Crystal  Case  Theory  Remark  Result
aqueous cleavage of the Si-Si bond of SiH2-SiH2 in the ring SiH2(SiH2)3 (a cluster model of amorphous silicon) by F⁻  extra explicit waters: 3, etchant: 1 M, mechanism: associative  r²SCAN-D4/SMD//B3LYP-D4  this method missed its lab check; no saddle was found, so a constrained structure stands in for it  G(TS3, Si-O forming) − G(separated reactants) at 25 °C 42.0 kJ mol⁻¹
the aqueous cleavage of the In-Sb bond of InCl2(H2O)-SbH2 (a cluster model of InSb) by HCl  3 further explicit waters, etchant at 1 mol/L, its parts already together, a path on which the metal first binds the new group  PBE0-D3(BJ)/SMD//B3LYP-D4  this method missed its lab check; in ωB97M-V/SMD it lies below a neighboring minimum, so is no barrier from that side; includes the metal's uptake of water; the metal may hold too few waters  free energy at 25 °C of the third activated complex (cleavage of the In-Sb bond) with the separated reactants taken as zero 33.5 kJ mol⁻¹